First-principles data

formula  space group  system  method  remark  result
ordered MoS0.5SeTe0.5  Cm, monoclinic  ultrathin sheet, 1-layer slab  rVV10  doubtful  electron affinity (EA) 4.20 eV
B2 CoFe  Pm-3m  Mo substituting for Fe, 1 in 16  DFT-PBEsol  -  substitution energy E_sub 1.11 eV